First-principles data

Within LAK on r2SCAN geometries, an O atom (bonded to 2 In and 1 Zn at 2.05 to 2.14 Å) in a-InGaZnO4 model prepared by cooling at 270 K/ps (quenched sample no. 4, free of defects) (remark: such values missed their lab check; a learned potential made the glass) is found to have a C_Q(¹⁷O) of 4.20 MHz.
Within r2SCAN with semicore states, an O atom (bonded to 1 In and 2 Ga at 1.87 to 2.22 Å) in amorphous In-Ga-Zn-O (In:Ga:Zn = 2:2:1) (quenched sample no. 8, free of defects) (remark: such values missed their lab check; a learned potential made the glass) is found to have a C_Q(¹⁷O) of 6.64 MHz.
An O atom (bonded to 1 In and 2 Ga; 2.54 Å from the defect) at an O vacancy holding one H (charge -1; as H on metal; the missing O was bonded to 1 In and 2 Ga; nearest metals In at 1.5 Å, Ga at 1.7 Å, Ga at 2.7 Å, Ga at 3.5 Å and In at 3.7 Å) in amorphous In-Ga-O with In:Ga = 1:1 was studied in LAK on r2SCAN geometries (remark: such values missed their lab check; a learned potential made the glass; metals trap two of the electrons, and in HSE06 such forms are almost never as stable as charge +1), where its C_Q(¹⁷O) equals 5.09 MHz.
An O atom (bonded to 2 In, 1 Ga and 1 Zn; 2.76 Å from the defect) at an O vacancy (charge +2; the missing O was bonded to 2 In and 1 Zn; nearest metals Zn at 2.2 Å, In at 2.3 Å, In at 2.7 Å, Zn at 3.2 Å and In at 3.3 Å) in amorphous In-Ga-Zn-O (In:Ga:Zn = 5:1:3) was studied in r2SCAN (remark: such values missed their lab check; a learned potential made the glass), where its C_Q(¹⁷O) equals -1.74 MHz and its asymmetry parameter η of the electric field gradient tensor equals 0.64.